Bi₄S₇Sn (P3̄m1), uniaxial [112̄0] strain of -2.4%; r2SCAN+rVV10; unit cell dimension a: 4.023 Å; unit-cell edge length c: 22.27 Å; density: 6.372 g cm⁻³; average nearest-neighbour interatomic distance: 2.771 Å; minimum distance from S to its nearest neighbors: 2.708 Å; largest S–ligand distance in the first coordination shell: 2.986 Å
CuMgO₂ (Cmme), uniaxial [010] strain of -1.5%; r²SCAN; unit cell dimension a: 6.064 Å; lattice parameter b: 8.100 Å; unit-cell edge length c: 3.042 Å; density: 5.327 g cm⁻³; average nearest-neighbour interatomic distance: 1.991 Å; minimum distance from Cu to its nearest neighbors: 1.946 Å
CGe₆Si (P3m1), biaxial ε∥ = -1.5%, (0001) plane; r²SCAN; unit cell dimension a: 3.756 Å; unit-cell edge length c: 12.61 Å; density: 5.132 g cm⁻³; average nearest-neighbour interatomic distance: 2.248 Å; minimum distance from Si to its nearest neighbors: 2.334 Å; largest Si–ligand distance in the first coordination shell: 2.382 Å
HfO₆Pb₂Ti (Imm2), pressurized to 12 GPa; GGA-PBEsol; unit cell dimension a: 5.260 Å; lattice parameter b: 5.213 Å; unit-cell edge length c: 9.371 Å; density: 9.522 g cm⁻³; average nearest-neighbour interatomic distance: 2.009 Å; minimum distance from O to its nearest neighbors: 1.837 Å
rutile-type O₂Zr (P4₂/mnm); r²SCAN; unit cell dimension a: 4.870 Å; unit-cell edge length c: 3.260 Å; density: 5.293 g cm⁻³; average nearest-neighbour interatomic distance: 2.106 Å; average distance from Zr to its 6 nearest neighbors: 2.108 Å [experiment: O2Zr (monoclinic, P21/c): density 5.83 g/cm³]
Si₇Sn (Amm2); r²SCAN; unit cell dimension a: 3.943 Å; lattice parameter b: 7.896 Å; unit-cell edge length c: 11.17 Å; density: 3.011 g cm⁻³; average nearest-neighbour interatomic distance: 2.381 Å; minimum distance from Si to its nearest neighbors: 2.334 Å
Au₈BaLa₂Sr (Immm); r²SCAN; unit cell dimension a: 4.717 Å; lattice parameter b: 8.402 Å; unit-cell edge length c: 15.63 Å; density: 11.15 g cm⁻³; average nearest-neighbour interatomic distance: 2.958 Å
ZrTe2 (R-3m), at 3 GPa; r2SCAN+D3(BJ); unit cell dimension a: 3.891 Å; unit-cell edge length c: 20.03 Å; density: 6.569 g cm⁻³; average nearest-neighbour interatomic distance: 2.874 Å; minimum distance from Zr to its nearest neighbors: 2.874 Å; largest Zr–ligand distance in the first coordination shell: 2.874 Å [experiment: ZrTe2 (P-3m1) at ambient pressure: density 6.38 g/cm³]